Simulation summary

derived from displacements and Berry phases for the dielectric response (r2SCAN+U) predicts that Gd2W3O12 in Pbcn has a lowest polar vibration of 104 cm⁻¹.
derived from displacements and Berry phases for the dielectric response (r2SCAN+U) predicts that Zn2CoTeO6 in C2/c has a lowest polar vibration of 101 cm⁻¹.
derived from displacements and Berry phases for the dielectric response (r2SCAN+U) predicts that CuMg2V2O8 in P21/c has a lowest polar vibration of 130 cm⁻¹.
derived from displacements and Berry phases for the dielectric response (r2SCAN+U) predicts that Mn3Ni2O8 in C2/m, no. 12 has a lowest polar vibration of 212 cm⁻¹.
derived from displacements and Berry phases for the dielectric response (r2SCAN+U) gives MoV3O6 in R3, no. 146 a lowest polar vibration of 207 cm⁻¹.
derived from displacements and Berry phases for the dielectric response (r2SCAN) predicts that double perovskite RuLa2LiO6 has a lowest polar vibration of 75 cm⁻¹.
derived from displacements and Berry phases for the dielectric response (r2SCAN+U) predicts that alpha-MoMnO4 in C2/m, no. 12 has a lowest polar vibration of 153 cm⁻¹.
derived from displacements and Berry phases for the dielectric response (r2SCAN+U) predicts that Mg2Nb2VO8 in C2/c has a lowest polar vibration of 107 cm⁻¹.